DFT results

DFT-r2SCAN run on CW (P-6m2, no. 187), Rh in solid solution, rich limits set by the pure elements or spontaneous vacancies, ignoring other compounds (remark: this method missed its lab check) finished: equilibrium activation energy for diffusion by the W vacancy mechanism, relative to its most stable site (W-rich limit) = 9.82 eV, equilibrium Ea for W-vacancy-assisted diffusion from the ground-state site, C-rich = 9.36 eV
optB86b-vdW on r2SCAN geometries run on CW2 (P-31m, no. 162), Zn in solid solution, rich limits set by the pure elements or spontaneous vacancies, ignoring other compounds (remark: the same calculation in r2SCAN missed its lab check) finished: equilibrium activation energy for diffusion by the W vacancy mechanism, relative to its most stable site (W-rich limit) = 4.33 eV, equilibrium Ea for W-vacancy-assisted diffusion from the ground-state site, C-rich = 4.25 eV